{"compound": "Co4Ni6CuRu", "space_group": "I4/mmm", "method": "PBEsol", "theoretical density [g cm⁻³]": 9.662, "mean nearest-neighbor separation [Å]": 2.444, "lattice parameter along the a axis [Å]": 3.485, "c [Å]": 21.29, "average distance from Cu to its 12 nearest neighbors [Å]": 2.520, "average distance from Ru to its 12 nearest neighbors [Å]": 2.520}
{"compound": "Y4BiTe2S", "space_group": "Imma", "method": "r2SCAN", "theoretical density [g cm⁻³]": 6.299, "mean nearest-neighbor separation [Å]": 3.033, "lattice parameter along the a axis [Å]": 8.601, "length of lattice vector b [Å]": 12.16, "c [Å]": 8.591, "average distance from Te to its 6 nearest neighbors [Å]": 3.034}
{"compound": "MoTi2Al3", "space_group": "Pm", "method": "r2SCAN", "theoretical density [g cm⁻³]": 4.829, "mean nearest-neighbor separation [Å]": 2.745, "average distance from Mo to its 12 nearest neighbors [Å]": 2.799}
{"compound": "V4CoNi4", "space_group": "I4/mmm", "method": "r2SCAN", "theoretical density [g cm⁻³]": 7.972, "mean nearest-neighbor separation [Å]": 2.464, "lattice parameter along the a axis [Å]": 7.775, "c [Å]": 3.428, "average distance from Co to its 12 nearest neighbors [Å]": 2.485, "average distance from Ni to its 12 nearest neighbors [Å]": 2.522}
{"compound": "Pt3Al4", "space_group": "C2/m", "method": "r2SCAN", "theoretical density [g cm⁻³]": 10.63, "mean nearest-neighbor separation [Å]": 2.526, "average distance from Pt to its 11 nearest neighbors [Å]": 2.721}
{"compound": "Cu2C2N2SeS", "space_group": "Cm", "method": "HSE06", "theoretical density [g cm⁻³]": 3.152, "mean nearest-neighbor separation [Å]": 1.496, "lattice parameter along the a axis [Å]": 23.17, "length of lattice vector b [Å]": 3.988, "c [Å]": 6.924, "conventional unit cell angle β [deg]": 107.1}
{"compound": "Ba2IrRhSb2F2", "space_group": "P-4m2", "method": "r2SCAN", "theoretical density [g cm⁻³]": 7.748, "mean nearest-neighbor separation [Å]": 2.631, "average distance from Rh to its 4 nearest neighbors [Å]": 2.609, "average distance from Ir to its 4 nearest neighbors [Å]": 2.609}
{"compound": "Ra4TeSH4", "space_group": "Cmmm", "method": "r2SCAN", "theoretical density [g cm⁻³]": 6.417, "mean nearest-neighbor separation [Å]": 2.925, "lattice parameter along the a axis [Å]": 6.194, "length of lattice vector b [Å]": 14.38, "c [Å]": 6.203, "average distance from Te to its 20 nearest neighbors [Å]": 4.026}
{"compound": "BaPbHfNbO6", "space_group": "F-43m", "method": "PBEsol", "theoretical density [g cm⁻³]": 8.636, "mean nearest-neighbor separation [Å]": 2.198, "lattice parameter along the a axis [Å]": 8.181, "average distance from Ba to its 12 nearest neighbors [Å]": 2.893, "average distance from Pb to its 12 nearest neighbors [Å]": 2.893}
{"compound": "RbKZrCl6", "space_group": "I-4", "method": "PBEsol", "theoretical density [g cm⁻³]": 2.768, "mean nearest-neighbor separation [Å]": 2.646, "lattice parameter along the a axis [Å]": 7.045, "c [Å]": 10.36, "average distance from K to its 8 nearest neighbors [Å]": 3.388, "average distance from Rb to its 8 nearest neighbors [Å]": 3.435}
{"compound": "La2YP2", "space_group": "P4/mbm", "method": "r2SCAN", "theoretical density [g cm⁻³]": 5.531, "mean nearest-neighbor separation [Å]": 2.958, "lattice parameter along the a axis [Å]": 7.890, "c [Å]": 4.134, "average distance from P to its 9 nearest neighbors [Å]": 3.141}
{"compound": "La2Y6Ge3Se5", "space_group": "R-3m", "method": "PBEsol", "theoretical density [g cm⁻³]": 5.899, "mean nearest-neighbor separation [Å]": 2.889, "lattice parameter along the a axis [Å]": 8.280, "c [Å]": 20.25, "average distance from La to its 6 nearest neighbors [Å]": 2.926, "average distance from Y to its 6 nearest neighbors [Å]": 2.927}
{"compound": "Mg6SeS2Te3", "space_group": "P31m", "method": "r2SCAN", "theoretical density [g cm⁻³]": 3.273, "mean nearest-neighbor separation [Å]": 2.558, "lattice parameter along the a axis [Å]": 7.484, "c [Å]": 7.026, "average distance from Se to its 4 nearest neighbors [Å]": 2.634, "average distance from S to its 4 nearest neighbors [Å]": 2.514}
{"compound": "IrPdCoNiSi2", "space_group": "Pmm2", "method": "r2SCAN", "theoretical density [g cm⁻³]": 10.62, "mean nearest-neighbor separation [Å]": 2.310, "average distance from Ni to its 8 nearest neighbors [Å]": 2.384, "average distance from Co to its 8 nearest neighbors [Å]": 2.384}
{"compound": "La8Bi2SbAs3Te2", "space_group": "P-1", "method": "r2SCAN", "theoretical density [g cm⁻³]": 6.649, "mean nearest-neighbor separation [Å]": 3.178, "lattice parameter along the a axis [Å]": 9.085, "length of lattice vector b [Å]": 9.089, "c [Å]": 9.092, "average distance from As to its 6 nearest neighbors [Å]": 3.187}
{"compound": "Mg2Ni10AsP3", "space_group": "C2", "method": "r2SCAN", "theoretical density [g cm⁻³]": 6.749, "mean nearest-neighbor separation [Å]": 2.245, "lattice parameter along the a axis [Å]": 7.327, "length of lattice vector b [Å]": 8.828, "c [Å]": 6.941, "conventional unit cell angle β [deg]": 118.3}
{"compound": "ordered In0.25Ga0.75As", "space_group": "Amm2", "method": "HSE06", "remark": "doubtful: two programs disagree under PBEsol", "theoretical density [g cm⁻³]": 5.048}
{"compound": "Cd2Ge2PAs3", "space_group": "C2", "method": "r2SCAN", "theoretical density [g cm⁻³]": 5.291, "mean nearest-neighbor separation [Å]": 2.439, "lattice parameter along the a axis [Å]": 12.60, "length of lattice vector b [Å]": 5.947, "c [Å]": 5.907, "conventional unit cell angle β [deg]": 117.4}
{"compound": "SrCa2As2P", "space_group": "Amm2", "method": "HSE06", "theoretical density [g cm⁻³]": 3.558, "mean nearest-neighbor separation [Å]": 2.720, "lattice parameter along the a axis [Å]": 5.976, "length of lattice vector b [Å]": 13.70, "c [Å]": 7.947, "average distance from Ca to its 6 nearest neighbors [Å]": 3.032}
{"compound": "Sn2Si3GeSe12", "space_group": "P1", "method": "HSE06", "theoretical density [g cm⁻³]": 4.316, "mean nearest-neighbor separation [Å]": 2.317, "lattice parameter along the a axis [Å]": 6.227, "length of lattice vector b [Å]": 9.604, "c [Å]": 9.615, "average distance from Ge to its 4 nearest neighbors [Å]": 2.369}
{"compound": "Ga2AlAsS3", "space_group": "Cm", "method": "r2SCAN", "theoretical density [g cm⁻³]": 3.563, "mean nearest-neighbor separation [Å]": 2.268, "lattice parameter along the a axis [Å]": 12.73, "length of lattice vector b [Å]": 3.785, "c [Å]": 6.616, "conventional unit cell angle β [deg]": 99.33}
{"compound": "Ir6Sn2GeB6", "space_group": "Fmmm", "method": "r2SCAN", "theoretical density [g cm⁻³]": 13.46, "mean nearest-neighbor separation [Å]": 2.274, "lattice parameter along the a axis [Å]": 4.575, "length of lattice vector b [Å]": 11.93, "c [Å]": 13.82, "average distance from Ge to its 8 nearest neighbors [Å]": 2.728}
{"compound": "WSi3O8", "space_group": "Immm", "method": "r2SCAN", "theoretical density [g cm⁻³]": 6.282, "mean nearest-neighbor separation [Å]": 1.799, "lattice parameter along the a axis [Å]": 5.714, "length of lattice vector b [Å]": 5.948, "c [Å]": 6.160, "average distance from Si to its 6 nearest neighbors [Å]": 1.814}
{"compound": "In3Ga3N3PAs2", "space_group": "P1", "method": "r2SCAN", "theoretical density [g cm⁻³]": 5.770, "mean nearest-neighbor separation [Å]": 2.170, "lattice parameter along the a axis [Å]": 6.246, "length of lattice vector b [Å]": 6.426, "c [Å]": 6.427, "mean shortest distance from In to any other atom [Å]": 2.243}
{"compound": "Sc2Pd2Pb", "space_group": "P4/mbm", "method": "r2SCAN", "theoretical density [g cm⁻³]": 8.700, "mean nearest-neighbor separation [Å]": 2.820, "lattice parameter along the a axis [Å]": 7.657, "c [Å]": 3.320, "average distance from Pb to its 14 nearest neighbors [Å]": 3.222}
{"compound": "Ge2TeSe2S4", "space_group": "C2/m", "method": "r²SCAN+rVV10", "theoretical density [g cm⁻³]": 4.566, "mean nearest-neighbor separation [Å]": 2.479, "lattice parameter along the a axis [Å]": 15.74, "length of lattice vector b [Å]": 3.600, "c [Å]": 7.405, "conventional unit cell angle β [deg]": 104.3}
{"compound": "VCrFe5", "space_group": "I4mm", "method": "PBEsol", "theoretical density [g cm⁻³]": 8.133, "mean nearest-neighbor separation [Å]": 2.416, "average distance from Cr to its 8 nearest neighbors [Å]": 2.447, "average distance from V to its 8 nearest neighbors [Å]": 2.455}
{"compound": "Mg2Rh2Si", "space_group": "P4/mbm", "method": "r2SCAN", "theoretical density [g cm⁻³]": 5.893, "mean nearest-neighbor separation [Å]": 2.452, "lattice parameter along the a axis [Å]": 6.090, "c [Å]": 4.293, "average distance from Rh to its 3 nearest neighbors [Å]": 2.416}
{"compound": "V4N5", "space_group": "I4/m", "method": "r2SCAN", "theoretical density [g cm⁻³]": 5.591, "mean nearest-neighbor separation [Å]": 1.959, "lattice parameter along the a axis [Å]": 6.394, "c [Å]": 3.978, "average distance from V to its 6 nearest neighbors [Å]": 2.009}
{"compound": "CdAs2", "space_group": "Pna2_1", "experiment": "CdAs2 (I4122): density 5.8 g/cm³ (directly measured)", "method": "HSE06", "theoretical density [g cm⁻³]": 5.272, "mean nearest-neighbor separation [Å]": 2.483, "lattice parameter along the a axis [Å]": 10.38, "length of lattice vector b [Å]": 5.704, "c [Å]": 5.579, "average distance from As to its 2 nearest neighbors [Å]": 2.420}
{"compound": "Co2CuNiP2", "space_group": "P-4m2", "method": "r2SCAN", "theoretical density [g cm⁻³]": 7.630, "mean nearest-neighbor separation [Å]": 2.173, "average distance from Ni to its 8 nearest neighbors [Å]": 2.343, "average distance from Cu to its 8 nearest neighbors [Å]": 2.343}
{"compound": "In3Al3Se2Te4", "space_group": "Cm", "method": "HSE06+D3", "theoretical density [g cm⁻³]": 4.670, "mean nearest-neighbor separation [Å]": 2.628, "lattice parameter along the a axis [Å]": 18.89, "length of lattice vector b [Å]": 4.052, "c [Å]": 10.59, "conventional unit cell angle β [deg]": 106.3}